Q: What does DFT-r2SCAN give for the (010) surface plane of monoclinic LaY5Sb6 in C2/m (19.6 Å thick film)?
A: The E_vac − E_F is 4.0 eV.

Task: estimate the TASK result for the (010) surface plane of monoclinic AgCuO2 in P21/c (9.8 Å thick film).
Answer: E_vac − E_F 5.4 eV

Task: estimate the DFT-r2SCAN result for a thin (100)-oriented layer of RhPdAs (thickness ≈ 8 Å, indices referred to the ordered cell, Ir substituted for the outermost Rh).
Answer: E_vac − E_F 5.0 eV

Q: What does DFT-PBEsol give for the (100) surface plane of tetragonal PrB4 in P4/mbm (3.6 Å thick film)?
A: The E_vac − E_F is 2.9 eV.